InGaZnO4 (amorphous, low density, 5.53 g/cm³), In atom (neighbours O at 2.08, 2.12, 2.15, 2.22 and 2.31 Å; H at 1.91 Å; nearest metal Zn at 3.12 Å; 1.91 Å from the defect) at an O vacancy holding two H (charge +2; as one H on metal and a hydroxyl; the missing O was bonded to 4 In; nearest metals In at 2.3 Å, In at 2.3 Å, In at 2.3 Å, In at 2.6 Å and Ga at 3.6 Å); r²SCAN (remark: not checked against measurements; a learned potential made the glass; without the cell's charged background, about 0.2 eV higher per unit of positive charge; with the core hole its sign may differ); initial-state In 1s binding-energy shift (relative to its element's mean in the defect-free film): 0.28 eV; initial-state In 1s binding-energy shift (relative to the same atom without the defect): 0.77 eV
amorphous 3:1:2 indium-gallium-zinc oxide, In atom (bonded to 5 O; 3.77 Å from the defect) at interstitial H (charge -1; as H on metal; nearest metals In at 1.8 Å, In at 2.0 Å, In at 2.8 Å, In at 3.0 Å and In at 3.4 Å); r²SCAN (remark: not checked against measurements; a learned potential made the glass; usually not the lowest form at this charge; includes a lasting rearrangement of the glass; without the cell's charged background, about 0.2 eV higher per unit of positive charge; with the core hole its sign may differ); initial-state In 1s binding-energy shift (relative to its element's mean in the defect-free film): 0.39 eV; initial-state In 1s binding-energy shift (relative to the same atom without the defect): -0.07 eV